amorphous phase of GeS2, one NH3 molecule, diffusion bottleneck in a single cell, its center 2.23 Å from the closest atom of the guest-free glass, closest contact d(N–Ge) = 2.23 Å by r2SCAN on r2SCAN+rVV10 geometries (remark: not checked against measurements; a learned potential made the glass; a lower path may be missing) → permeation barrier (highest point on the lowest-barrier path through the glass, relative to the free gas) 0.17 eV, bottleneck energy of the easiest diffusion path through the glass, relative to the most stable site 1.07 eV
MoF6 on a fluorinated bixbyite In2O3(111) slab with 3.4 F in bridging sites per nm², coverage 0.56 per nm², reacted: split into MoOF5 (with O from the surface, on In) and F (on In), 1 Mo-F bond opened by HSE06-D3//r2SCAN+rVV10 (remark: not checked against measurements; other products may be lower) → reactive adsorption energy from the gas (negative if exothermic) -2.68 eV
dimerized Ge(100)-(2×1) with one terminal Ge-H bond per dimer atom, etch step (*Ge)2GeH2 → the surface without it + GeH2(g) (GeH2 leaving; once the site has reacted with 1 H2), cell area 1.28 nm² by RPBE//r2SCAN+rVV10 (remark: r2SCAN+rVV10 missed its lab check on desorption) → energy of reaction to form the isolated products 2.68 eV
Si3H8 adsorbed on Si-terminated MnP-type RhSi(011) (axes b < a < c) precovered with 4.4 PF3 per nm², supercell area of 1.58 nm² by rev-vdW-DF2 (remark: this method missed its lab check on clean surfaces; it may split as it lands; an adsorbed state may be short-lived; it binds differently on the clean surface) → adsorption energy penalty vs. the clean surface (positive = weaker binding) 0.72 eV
α-cristobalite SiO2(101), 4.9 nm⁻² F, + 4.9 nm⁻² HF, recoil ejection of HF from the surface, 1.63 nm² cell at 0 K, HF (no covalent bonds to the surface, F 1.21 Å under the highest atom) kicked as a whole along the outward normal by r2SCAN molecular dynamics (remark: not checked against measurements) → estimated outward kinetic energy of the ejected HF after a recoil of 1.843 eV 0.81 eV
amorphous phase of In-Ga-Zn-O with 4:1:1 cation stoichiometry, O atom (neighbours Ga at 1.86 Å (which has 4 O), Zn at 2.02 Å (4 O), In at 2.24 Å (5 O), In at 2.43 Å (6 O); 2.14 Å from the defect) at an O vacancy (charge +2; the missing O was bonded to 2 In and 1 Ga; nearest metals In at 2.0 Å, Ga at 2.1 Å, In at 2.7 Å, Zn at 3.1 Å and Ga at 3.1 Å), spectral broadening 1 eV, measured ZnO peak used as the energy calibration standard by LAK with a full core hole on r2SCAN geometries (remark: such values missed their lab check; a learned potential made the glass) → X-ray absorption onset E_onset at the O K edge (0.25 Mb criterion) 531.68 eV, intensity-weighted mean energy of the O K-edge absorption (528–548 eV) 538.34 eV, photon energy of the 1st of 4 absorption maxima at the oxygen K edge 534.0 eV, energy of the 2nd of 4 peaks in the O K-edge XANES 535.4 eV, O K-edge photoabsorption peak location (no. 3 of 4) 538.1 eV, energy position of peak 4 of 4 in the O K-edge X-ray absorption near-edge structure 546.9 eV
hexagonal ZrB2 (zirconium boride) (P6/mmm, hexagonal), interstitial Sn by RPBE on r2SCAN geometries (remark: not checked against measurements; may not be converged with the cell's size; it pushes an atom of B off its site) → Sn defect formation energy (reference: elemental bulk Sn) 11.73 eV
substitutionally Nb-doped MgZnO2 (Pmc21, 6.25% of Mg sites, 1.3×10²¹ cm⁻³), ordered-alloy model without spin-orbit coupling, periodic arrangement of neutral dopant atoms, undoped bulk r2SCAN cell dimensions by HSE06 on r2SCAN geometries (remark: not checked against measurements; unreliable, as the coarse k-mesh may polarize the carriers falsely) → minority-minus-majority spin splitting of the valence band maximum (VBM) 0.008 eV, spin splitting at the bottom of the conduction band (E_minority − E_majority) 0.065 eV